Simulation summary

## CdBeGe2P4 in I-4
HSE06 results
highest principal lattice thermal conductivity at 300 K from the Peierls–Boltzmann equation with the HSE06 hybrid functional: 22.88 W m-1 K-1

## kappa-aluminum(III) oxide
HSE06 results
highest principal lattice thermal conductivity at 300 K from the Peierls–Boltzmann equation with the HSE06 hybrid functional: 10.20 W m-1 K-1
Δκ_L/κ_L from natural to isotopically pure composition (HSE06, 300 K): 0.78 %

## InCdAgSe3 in Cm, temperature: 300
HSE06 results
highest principal lattice thermal conductivity at 300 K from the Peierls–Boltzmann equation with the HSE06 hybrid functional: 2.08 W m-1 K-1
average isotopically pure lattice thermal conductivity at 300 K (BTE, HSE06): 1.95 W m-1 K-1
HSE06-BTE ratio of four-phonon to total scattering for heat-conducting modes at T = 300 K: 33.1 %
phonon mean free path at which the normalized cumulative κ_L reaches 0.5 (BTE with HSE06, T = 300 K): 89.4 nm
lattice thermal conductivity κ_a at 300 K (Boltzmann transport, HSE06 hybrid functional): 1.79 W m-1 K-1
κ_L along b at 300 K (BTE, HSE06): 2.08 W m-1 K-1

## InHg2CuSe4 in I-4, temperature: 300
HSE06 results
remark: k-mesh untested
highest principal lattice thermal conductivity at 300 K from the Peierls–Boltzmann equation with the HSE06 hybrid functional: 1.30 W m-1 K-1
average isotopically pure lattice thermal conductivity at 300 K (BTE, HSE06): 1.26 W m-1 K-1
lattice thermal conductivity κ_a at 300 K (Boltzmann transport, HSE06 hybrid functional): 1.23 W m-1 K-1
κ_L along b at 300 K (BTE, HSE06): 1.23 W m-1 K-1
κ_L along c at 300 K (HSE06, phonon BTE): 1.30 W m-1 K-1

## chalcopyrite lithium indium ditelluride in I-42d
HSE06 results
highest principal lattice thermal conductivity at 300 K from the Peierls–Boltzmann equation with the HSE06 hybrid functional: 6.95 W m-1 K-1

## CuAu-ordered Ga2AsP in P-4m2
HSE06 results
highest principal lattice thermal conductivity at 300 K from the Peierls–Boltzmann equation with the HSE06 hybrid functional: 48.51 W m-1 K-1

## Na2HfSi2O7 in P-1, temperature: 300
HSE06 results
highest principal lattice thermal conductivity at 300 K from the Peierls–Boltzmann equation with the HSE06 hybrid functional: 2.44 W m-1 K-1
average isotopically pure lattice thermal conductivity at 300 K (BTE, HSE06): 2.20 W m-1 K-1
HSE06-BTE ratio of four-phonon to total scattering for heat-conducting modes at T = 300 K: 16.4 %
phonon mean free path at which the normalized cumulative κ_L reaches 0.5 (BTE with HSE06, T = 300 K): 12.9 nm
lattice thermal conductivity κ_a at 300 K (Boltzmann transport, HSE06 hybrid functional): 2.35 W m-1 K-1
κ_L along b at 300 K (BTE, HSE06): 2.01 W m-1 K-1

## ZrGeTe4 in Cmc21, temperature: 300
HSE06+D3 results
highest principal lattice thermal conductivity at 300 K from the Peierls–Boltzmann equation with the HSE06 hybrid functional: 7.03 W m-1 K-1
average isotopically pure lattice thermal conductivity at 300 K (BTE, HSE06): 4.07 W m-1 K-1
HSE06-BTE ratio of four-phonon to total scattering for heat-conducting modes at T = 300 K: 4.0 %
phonon mean free path at which the normalized cumulative κ_L reaches 0.5 (BTE with HSE06, T = 300 K): 48.3 nm
lattice thermal conductivity κ_a at 300 K (Boltzmann transport, HSE06 hybrid functional): 7.03 W m-1 K-1
κ_L along b at 300 K (BTE, HSE06): 1.76 W m-1 K-1

## chalcopyrite CuBSe2 in I-42d
HSE06 results
highest principal lattice thermal conductivity at 300 K from the Peierls–Boltzmann equation with the HSE06 hybrid functional: 7.06 W m-1 K-1

## rhodium diarsenide in P21/c, temperature: 300
HSE06 results
highest principal lattice thermal conductivity at 300 K from the Peierls–Boltzmann equation with the HSE06 hybrid functional: 35.96 W m-1 K-1
average isotopically pure lattice thermal conductivity at 300 K (BTE, HSE06): 33.42 W m-1 K-1
HSE06-BTE ratio of four-phonon to total scattering for heat-conducting modes at T = 300 K: 3.8 %
phonon mean free path at which the normalized cumulative κ_L reaches 0.5 (BTE with HSE06, T = 300 K): 103.6 nm
lattice thermal conductivity κ_a at 300 K (Boltzmann transport, HSE06 hybrid functional): 31.98 W m-1 K-1
κ_L along b at 300 K (BTE, HSE06): 35.96 W m-1 K-1

## AlMg2AgTe4 in I-42m
HSE06 results
highest principal lattice thermal conductivity at 300 K from the Peierls–Boltzmann equation with the HSE06 hybrid functional: 3.13 W m-1 K-1

## MoIn2O6 in P42/mnm
HSE06 results
highest principal lattice thermal conductivity at 300 K from the Peierls–Boltzmann equation with the HSE06 hybrid functional: 5.99 W m-1 K-1

## ThCs2Te3 in C2/m
HSE06 results
highest principal lattice thermal conductivity at 300 K from the Peierls–Boltzmann equation with the HSE06 hybrid functional: 0.48 W m-1 K-1

## BaAs2 in Pc
HSE06 results
highest principal lattice thermal conductivity at 300 K from the Peierls–Boltzmann equation with the HSE06 hybrid functional: 0.43 W m-1 K-1

## zinc-blende cadmium monosulfide
HSE06 results
highest principal lattice thermal conductivity at 300 K from the Peierls–Boltzmann equation with the HSE06 hybrid functional: 18.83 W m-1 K-1

## ZnCdMg2O4 in I-42m, temperature: 300
HSE06 results
highest principal lattice thermal conductivity at 300 K from the Peierls–Boltzmann equation with the HSE06 hybrid functional: 28.02 W m-1 K-1
average isotopically pure lattice thermal conductivity at 300 K (BTE, HSE06): 25.66 W m-1 K-1
HSE06-BTE ratio of four-phonon to total scattering for heat-conducting modes at T = 300 K: 5.7 %
phonon mean free path at which the normalized cumulative κ_L reaches 0.5 (BTE with HSE06, T = 300 K): 87.4 nm
lattice thermal conductivity κ_a at 300 K (Boltzmann transport, HSE06 hybrid functional): 28.02 W m-1 K-1
κ_L along b at 300 K (BTE, HSE06): 28.02 W m-1 K-1

## double perovskite TaScBa2O6, temperature: 300
HSE06 results
highest principal lattice thermal conductivity at 300 K from the Peierls–Boltzmann equation with the HSE06 hybrid functional: 6.92 W m-1 K-1
average isotopically pure lattice thermal conductivity at 300 K (BTE, HSE06): 6.96 W m-1 K-1
HSE06-BTE ratio of four-phonon to total scattering for heat-conducting modes at T = 300 K: 9.6 %
phonon mean free path at which the normalized cumulative κ_L reaches 0.5 (BTE with HSE06, T = 300 K): 20.0 nm
lattice thermal conductivity κ_a at 300 K (Boltzmann transport, HSE06 hybrid functional): 6.92 W m-1 K-1
κ_L along b at 300 K (BTE, HSE06): 6.92 W m-1 K-1

## stannous sulfide in Pnma, temperature: 300
HSE06+D3 results
highest principal lattice thermal conductivity at 300 K from the Peierls–Boltzmann equation with the HSE06 hybrid functional: 4.27 W m-1 K-1
average isotopically pure lattice thermal conductivity at 300 K (BTE, HSE06): 2.85 W m-1 K-1
HSE06-BTE ratio of four-phonon to total scattering for heat-conducting modes at T = 300 K: 9.9 %
phonon mean free path at which the normalized cumulative κ_L reaches 0.5 (BTE with HSE06, T = 300 K): 12.3 nm
lattice thermal conductivity κ_a at 300 K (Boltzmann transport, HSE06 hybrid functional): 1.94 W m-1 K-1
κ_L along b at 300 K (BTE, HSE06): 4.27 W m-1 K-1
lab value: thermal conductivity = 3.03 W/(m K) (single crystal, 298 K, lattice part, before Se alloying)

## strontium hexafluorozirconate in Cmme, temperature: 300
HSE06 results
highest principal lattice thermal conductivity at 300 K from the Peierls–Boltzmann equation with the HSE06 hybrid functional: 2.61 W m-1 K-1
average isotopically pure lattice thermal conductivity at 300 K (BTE, HSE06): 2.09 W m-1 K-1
HSE06-BTE ratio of four-phonon to total scattering for heat-conducting modes at T = 300 K: 18.0 %
phonon mean free path at which the normalized cumulative κ_L reaches 0.5 (BTE with HSE06, T = 300 K): 3.5 nm
lattice thermal conductivity κ_a at 300 K (Boltzmann transport, HSE06 hybrid functional): 2.61 W m-1 K-1
κ_L along b at 300 K (BTE, HSE06): 1.98 W m-1 K-1

## Al6C3N2 in R-3m, temperature: 300, grain: 20
HSE06 results
highest principal lattice thermal conductivity at 300 K from the Peierls–Boltzmann equation with the HSE06 hybrid functional: 26.24 W m-1 K-1
average isotopically pure lattice thermal conductivity at 300 K (BTE, HSE06): 25.14 W m-1 K-1
HSE06-BTE ratio of four-phonon to total scattering for heat-conducting modes at T = 300 K: 6.4 %
phonon mean free path at which the normalized cumulative κ_L reaches 0.5 (BTE with HSE06, T = 300 K): 37.0 nm
lattice thermal conductivity κ_a at 300 K (Boltzmann transport, HSE06 hybrid functional): 26.24 W m-1 K-1
κ_L along b at 300 K (BTE, HSE06): 26.24 W m-1 K-1

## InSbS4 in P2/m, temperature: 300
HSE06+D3 results
highest principal lattice thermal conductivity at 300 K from the Peierls–Boltzmann equation with the HSE06 hybrid functional: 11.89 W m-1 K-1
average isotopically pure lattice thermal conductivity at 300 K (BTE, HSE06): 8.43 W m-1 K-1
HSE06-BTE ratio of four-phonon to total scattering for heat-conducting modes at T = 300 K: 4.7 %
phonon mean free path at which the normalized cumulative κ_L reaches 0.5 (BTE with HSE06, T = 300 K): 54.9 nm
lattice thermal conductivity κ_a at 300 K (Boltzmann transport, HSE06 hybrid functional): 10.94 W m-1 K-1
κ_L along b at 300 K (BTE, HSE06): 11.89 W m-1 K-1

## CaAs2P in P-1, temperature: 300
HSE06 results
highest principal lattice thermal conductivity at 300 K from the Peierls–Boltzmann equation with the HSE06 hybrid functional: 4.41 W m-1 K-1
average isotopically pure lattice thermal conductivity at 300 K (BTE, HSE06): 3.25 W m-1 K-1
HSE06-BTE ratio of four-phonon to total scattering for heat-conducting modes at T = 300 K: 7.7 %
phonon mean free path at which the normalized cumulative κ_L reaches 0.5 (BTE with HSE06, T = 300 K): 17.4 nm
lattice thermal conductivity κ_a at 300 K (Boltzmann transport, HSE06 hybrid functional): 2.49 W m-1 K-1
κ_L along b at 300 K (BTE, HSE06): 3.16 W m-1 K-1

## LaKTe2 in R-3m
HSE06 results
highest principal lattice thermal conductivity at 300 K from the Peierls–Boltzmann equation with the HSE06 hybrid functional: 2.86 W m-1 K-1

## Ni2Ge3O8 in C2/m, temperature: 300
HSE06 results
remark: without scattering by spins
highest principal lattice thermal conductivity at 300 K from the Peierls–Boltzmann equation with the HSE06 hybrid functional: 21.53 W m-1 K-1
average isotopically pure lattice thermal conductivity at 300 K (BTE, HSE06): 17.52 W m-1 K-1
lattice thermal conductivity κ_a at 300 K (Boltzmann transport, HSE06 hybrid functional): 12.69 W m-1 K-1
κ_L along b at 300 K (BTE, HSE06): 17.34 W m-1 K-1
κ_L along c at 300 K (HSE06, phonon BTE): 21.30 W m-1 K-1

## B20 osmium monosilicide
HSE06 results
highest principal lattice thermal conductivity at 300 K from the Peierls–Boltzmann equation with the HSE06 hybrid functional: 21.24 W m-1 K-1

## InMgF5 in C2/c
HSE06 results
highest principal lattice thermal conductivity at 300 K from the Peierls–Boltzmann equation with the HSE06 hybrid functional: 4.17 W m-1 K-1

## MgCd3S4 in P-43m
HSE06 results
highest principal lattice thermal conductivity at 300 K from the Peierls–Boltzmann equation with the HSE06 hybrid functional: 10.13 W m-1 K-1
Δκ_L/κ_L from natural to isotopically pure composition (HSE06, 300 K): 3.3 %

## Ca3TaN3 in Cmcm
HSE06 results
highest principal lattice thermal conductivity at 300 K from the Peierls–Boltzmann equation with the HSE06 hybrid functional: 6.36 W m-1 K-1

## monoclinic wolframite scandium orthoniobate
HSE06 results
highest principal lattice thermal conductivity at 300 K from the Peierls–Boltzmann equation with the HSE06 hybrid functional: 10.81 W m-1 K-1

## VSiO3 in R-3, temperature: 300
HSE06 results
remark: without scattering by spins
highest principal lattice thermal conductivity at 300 K from the Peierls–Boltzmann equation with the HSE06 hybrid functional: 33.34 W m-1 K-1
average isotopically pure lattice thermal conductivity at 300 K (BTE, HSE06): 32.86 W m-1 K-1
lattice thermal conductivity κ_a at 300 K (Boltzmann transport, HSE06 hybrid functional): 33.34 W m-1 K-1
κ_L along b at 300 K (BTE, HSE06): 33.34 W m-1 K-1
κ_L along c at 300 K (HSE06, phonon BTE): 31.65 W m-1 K-1

## PdSr4O6 in R-3c
HSE06 results
highest principal lattice thermal conductivity at 300 K from the Peierls–Boltzmann equation with the HSE06 hybrid functional: 3.93 W m-1 K-1

## Ge3As2P in C2/m, temperature: 300
HSE06+D3 results
highest principal lattice thermal conductivity at 300 K from the Peierls–Boltzmann equation with the HSE06 hybrid functional: 28.41 W m-1 K-1
average isotopically pure lattice thermal conductivity at 300 K (BTE, HSE06): 16.44 W m-1 K-1
HSE06-BTE ratio of four-phonon to total scattering for heat-conducting modes at T = 300 K: 5.0 %
phonon mean free path at which the normalized cumulative κ_L reaches 0.5 (BTE with HSE06, T = 300 K): 79.1 nm
lattice thermal conductivity κ_a at 300 K (Boltzmann transport, HSE06 hybrid functional): 7.16 W m-1 K-1
κ_L along b at 300 K (BTE, HSE06): 28.41 W m-1 K-1